First-principles data

amorphous SiO2 surface with an OH density of 4.1 nm⁻², reaction CF3COOH → O2CCF3* + H* (opening one of the surface's Si-O bonds), 1.45 nm² surface unit cell | rev-vdW-DF2//r²SCAN+rVV10 (remark: r2SCAN+rVV10 missed its lab check on barriers; a lower path may exist; one patch of a glass that a learned potential made; the slab has a lower form) | barrier height measured from the adsorbed state 1.45 eV | apparent activation energy relative to the separated reactants 0.53 eV
otherwise hydrogen-terminated Si(110) surface, reaction Ge2H6(g) → GeH3* + GeH3* (dissociative adsorption) at two bonded surface atoms (bare Si and bare Si), surface cell area 1.25 nm² | HSE06-D3(BJ)//r²SCAN+rVV10 (remark: r2SCAN+rVV10 missed its lab check on barriers) | ΔE‡ (from the adsorbed state) 0.46 eV | TS energy vs. separated reactants -0.23 eV | energetic span δE, max(E_j − E_i) with state j after state i 0.46 eV